Q: What does SOGGA give for CsRbSrCaAs2 (space group No. 25) (remark: doubtful: it includes the strain energy of another functional's geometry)?
A: The energy relative to the composition-weighted average of Rb2SrCaAs2 and Cs2SrCaAs2 in their P-4m2 forms is 2.235 meV per atom.